Compound  System  Method  Remark  O–C bond length [Å]  Bond length between adsorbate O and surface Si [Å]  Height z (z = 0 at the top heavy atom of the adsorbate-free surface) [Å]
Si(110), with one H on each top Si atom  O atom (in CH3O2; bonded to C, and to Si of the surface) of reacted HCOOH (turned into CH3O2 (with H from the slab, on Si)), coverage 0.80 per nm²  r2SCAN+rVV10  other products may be lower  1.41  1.67  1.2